Computed values

crystal; space group; case; theory; remark; result
β-Ga2O3; C2/m; Ti on Ga's site, charge +1, on the Ga site with 6 O at 1.94 to 2.08 Å, atom: O with 2 Ga at 1.87 to 2.03 Å and 1 Ti at 1.88 Å, 1.9 Å from the defect; r2SCAN; -; "Bader charge of O (ground state) -1.23 e; change in the Bader charge of O (from the perfect crystal) 0.07 e"
clean (101)-oriented anatase-type TiO2 surface; -; "surface O atom (bonded to 3 Ti; 1.4 Å below the surface's top heavy atom; one of 6 alike)"; r²SCAN on r²SCAN+rVV10 geometries; -; "Bader charge of O (ground state) -1.19 e; Bader charge of O (with the core hole, counting its charge) -0.77 e"
hydroxylated monoclinic ZrO2(-111) surface (4.5 bridging OH/nm²); -; "surface O atom (bonded to 3 Zr, and to Zr of the adsorbate; 0.9 Å below the adsorbate-free surface's top heavy atom) beside the adsorbed product of the step O-Zr(NMe2)3* + O3 → O-Zr(NMe2)2(NMeCH2-OOOH)* (earlier: Zr(NMe2)4 binds at O-H and loses NMe2 as HNMe2), coverage 0.75 per nm²"; r²SCAN on r²SCAN+rVV10 geometries; the product may have lower forms; "Bader charge of O (ground state) -1.37 e; Bader charge of O (with the core hole, counting its charge) -0.85 e"
zinc oxide (ZnO); -; As_Zn center, charge +1; r2SCAN; -; "Bader charge of O (mean over 3 atoms 1.8 Å from the defect's centre) -1.23 e; Bader charge of O (one atom 2.7 Å from the defect's centre) -1.26 e; Bader charge of Zn (mean over 4 atoms 3.2 Å from the defect's centre) 1.27 e; Bader charge of Zn (mean over 5 atoms 3.3 Å from the defect's centre) 1.27 e; Bader charge of Zn (mean over 2 atoms 3.4 Å from the defect's centre) 1.28 e"
MgO(100) (clean surface); -; "O atom (bonded to Mo, and to Mg of the surface; O-Mo 1.71 Å, O-surface Mg 2.18 Å) of intact adsorbed MoO2Cl2, coverage 0.71 per nm²"; r²SCAN on r²SCAN+rVV10 geometries; "a bond of the surface opens; less sure, as electrons probably drifted into a level that the hole pulls down"; "Bader charge of O (with the core hole, counting its charge) -0.59 e; adsorbate's gain of Bader electrons with the core hole (which overstates the charge transfer) 0.31"
α-cristobalite SiO2(101) surface with 4.9 single silanol groups per nm²; -; "surface O atom (bonded to H and Si, and to Ru of the adsorbate; 0.1 Å above the adsorbate-free surface's top heavy atom) beside the adsorbed product of the step O-Ru(C5H5)* + N2H4 → O-Ru(NHNH2)* + CpH (earlier: RuCp2 binds at O-H and loses Cp as CpH), coverage 0.61 per nm²"; r²SCAN on r²SCAN+rVV10 geometries; the product may have lower forms; "Bader charge of O (ground state) -1.43 e; Bader charge of O (with the core hole, counting its charge) -0.86 e"
hydroxylated monoclinic HfO2(-111), with 2.3 terminal OH and 2.3 bridging OH per nm²; -; O atom (bonded to C, and to Hf of the surface) of intact adsorbed butanal, coverage 0.76 per nm²; r²SCAN on r²SCAN+rVV10 geometries; a bond of the surface opens; "Bader charge of O (ground state) -1.25 e; Bader charge of O (with the core hole, counting its charge) -0.72 e; adsorbate's gain of Bader electrons with the core hole (which overstates the charge transfer) 0.33"
alpha-alumina; -; Ge_Al–V_O complex, charge -1; r2SCAN; the vacancy's electrons may be shared out unevenly; "Bader charge of O (one atom 2.7 Å from the defect's centre) -1.70 e; Bader charge of O (mean over 2 atoms 2.8 Å from the defect's centre) -1.69 e; Bader charge of O (one atom 2.9 Å from the defect's centre) -1.68 e; Bader charge of O (one atom 3.1 Å from the defect's centre) -1.70 e; Bader charge of O (one atom 3.2 Å from the defect's centre, the lower in value of 2 sorts there) -1.72 e; Bader charge of O (one atom 3.2 Å from the defect's centre, the higher in value of 2 sorts there) -1.64 e"
zirconium silicate (ZrSiO4); No. 141; H_i–H_i complex, charge 0, atom: O with 1 Si at 1.63 Å and 2 Zr at 2.16 to 2.25 Å, 2.2 Å from the defect; r2SCAN; -; "Bader charge of O (ground state) -1.48 e; change in the Bader charge of O (from the perfect crystal) 0.00 e"
platinum (Pt); No. 225; O_i migration, at the highest saddle for diffusion in three dimensions, O next to 4 Pt; r2SCAN; run without spin, though r2SCAN would give the crystal moments; "Bader charge of O -0.78 e; Bader volume of O 7.3 Å³"
IGZO (InGaZnO4); No. 10; Hf_In–V_Ga complex, Ga and Zn ordered in rows, charge -2, on the In site with 6 O at 2.15 to 2.21 Å, atom: O with 1 Ga at 1.80 Å and 2 Zn at 1.88 to 2.01 Å, 2.2 Å from the defect; r2SCAN; -; "Bader charge of O (ground state) -1.26 e; change in the Bader charge of O (from the perfect crystal) 0.04 e"
hexagonal La2O3; P-3m1; interstitial H, charge +1, atom: O with 1 H at 0.98 Å and 6 La at 2.72 to 3.00 Å, 1.0 Å from the defect; r2SCAN; -; "Bader charge of O (ground state) -1.38 e; change in the Bader charge of O (from the perfect crystal) 0.06 e"
rutile SnO2; P42/mnm; Al on Sn's site next to Sb on Sn's site, charge 0, atom: O with 1 Sb at 1.99 Å, 1 Al at 2.02 Å and 1 Sn at 2.09 Å, 2.0 Å from the defect; r2SCAN; -; "Bader charge of O (ground state) -1.34 e; change in the Bader charge of O (from the perfect crystal) -0.05 e"
H/Ru(0001) (1 ML, fcc hollow); -; O atom (bonded to O, and to Ru of the surface) of intact adsorbed O2, coverage 0.99 per nm²; r²SCAN on r²SCAN+rVV10 geometries; "at best metastable, as a reacted form is lower; a bond of the surface opens"; "Bader charge of O (ground state) -0.38 e; Bader charge of O (with the core hole, counting its charge) -0.29 e; adsorbate's gain of Bader electrons with the core hole (which overstates the charge transfer) 0.80"
rhombohedral perovskite lanthanum aluminate; -; V_Al center, charge -3, atom: O with 1 Al at 1.81 Å and 4 La at 2.39 to 2.73 Å, 2.1 Å from the defect; r2SCAN; -; "Bader charge of O (ground state) -1.45 e; change in the Bader charge of O (from the perfect crystal) 0.10 e"
HZO (HfZrO4); No. 7; C_O center, polar orthorhombic phase, Hf and Zr in alternate (001) planes, charge +2, on the O site with 2 Hf at 2.12 to 2.24 Å and 2 Zr at 2.15 to 2.26 Å; r2SCAN; -; "Bader charge of O (one atom 2.8 Å from the defect's centre) -1.34 e; Bader charge of Hf (one atom 3.0 Å from the defect's centre) 2.62 e; Bader charge of O (one atom 3.0 Å from the defect's centre) -1.34 e; Bader charge of O (one atom 3.1 Å from the defect's centre) -1.31 e; Bader charge of O (one atom 3.5 Å from the defect's centre) -1.33 e; Bader charge of Zr (one atom 3.5 Å from the defect's centre) 2.66 e"
dimerized Si(100) (2×1) fully covered by OH/H pairs, one per dimer, with the OH groups in line along one side of the row; -; "O atom (in O3Ru; bonded to Ru, and to Si of the surface; accepting an H bond from O) of reacted RuO4 (split into O2Ru (on Si) and 2 × O (on Si)), coverage 0.85 per nm²"; r²SCAN on r²SCAN+rVV10 geometries; "other products may be lower; less sure, as electrons probably drifted into a level that the hole pulls down"; "Bader charge of O (with the core hole, counting its charge) -0.84 e; adsorbate's gain of Bader electrons with the core hole (which overstates the charge transfer) 0.54"
bare Pnma-NiSi(010) (shortest cell edge along b); -; O atom (bonded to H, and to Si of the surface) of intact adsorbed OH, coverage 0.89 per nm²; r²SCAN on r²SCAN+rVV10 geometries; "the thin slab distorts; the surface is metastable, as it has a lower form"; "Bader charge of O (ground state) -1.47 e; Bader charge of O (with the core hole, counting its charge) -1.13 e; adsorbate's gain of Bader electrons with the core hole (which overstates the charge transfer) 0.32"
amorphous Si3N4 surface with 4.3 NH2 and 4.3 NH groups per nm²; -; O atom (bonded to C, and to Si of the surface) of intact adsorbed MeCHO, coverage 0.86 per nm²; r²SCAN on r²SCAN+rVV10 geometries; "one small patch, and a learned potential made the glass; the surface is metastable, as it has a lower form; at best metastable, as a reacted form is lower"; "Bader charge of O (ground state) -1.34 e; Bader charge of O (with the core hole, counting its charge) -0.77 e; adsorbate's gain of Bader electrons with the core hole (which overstates the charge transfer) 0.31"
Mo(110), with half a layer of O in threefold hollows (2×1); -; "surface O atom (bonded to H and 2 Mo; donating an H bond to O; 0.5 Å above the adsorbate-free surface's top heavy atom) beside reacted HCOOH (split into CHO2 (on Mo) and H (on O)), coverage 0.89 per nm²"; r²SCAN on r²SCAN+rVV10 geometries; other products may be lower; "Bader charge of O (ground state) -1.22 e; Bader charge of O (with the core hole, counting its charge) -0.82 e"
TiN(111)/orthorhombic Hf0.5Zr0.5O2/TiN(111) stack; -; "O atom (bonded to 2 Hf at 1.99 to 2.10 Å and 1 Zr at 2.13 Å; 3.6 Å into the orthorhombic Hf0.5Zr0.5O2 from the electrode's outer plane that the polarization points away from) in a stack"; r2SCAN; "one small model of the interface; the stack's own moments are left out"; "Bader charge of O (ground state) -1.36 e; gain of electrons on the atom with a core hole (in the bands within about 1 eV of the Fermi level) 0.00"
cubic yttrium oxide; No. 206; V_Y–H_i complex, charge -2, on the Y site with 6 O at 2.25 to 2.33 Å; r2SCAN; -; "Bader charge of O (one atom 1.6 Å from the defect's centre) -1.45 e; Bader charge of O (one atom 2.2 Å from the defect's centre) -1.42 e; Bader charge of O (one atom 2.8 Å from the defect's centre) -1.43 e; Bader charge of O (mean over 2 atoms 2.9 Å from the defect's centre) -1.42 e; Bader charge of Y (one atom 3.2 Å from the defect's centre) 2.19 e; Bader charge of O (one atom 3.2 Å from the defect's centre) -1.43 e"
bixbyite indium oxide; No. 206; Ga_In–V_In complex, charge -3, on the In site with 6 O at 2.18 Å and the In site with 6 O at 2.13 to 2.23 Å; r2SCAN; -; "Bader charge of O (one atom 3.2 Å from the defect's centre) -1.26 e; Bader charge of O (one atom 3.3 Å from the defect's centre) -1.26 e; Bader charge of O (one atom 3.7 Å from the defect's centre) -1.30 e; Bader charge of In (mean over 2 atoms 3.8 Å from the defect's centre) 1.93 e; Bader charge of O (one atom 3.8 Å from the defect's centre) -1.29 e; Bader charge of O (one atom 4.3 Å from the defect's centre) -1.26 e"
rutile GeO2; P42/mnm; Mo on Ge's site, charge +2; r2SCAN; -; "Bader charge of O (mean over 2 atoms 1.8 Å from the defect's centre) -1.11 e; Bader charge of O (mean over 4 atoms 1.9 Å from the defect's centre) -1.18 e; Bader charge of Ge (mean over 2 atoms 3.0 Å from the defect's centre) 2.59 e; Bader charge of O (mean over 2 atoms 3.2 Å from the defect's centre) -1.28 e; Bader charge of O (mean over 5 atoms 3.4 Å from the defect's centre) -1.27 e"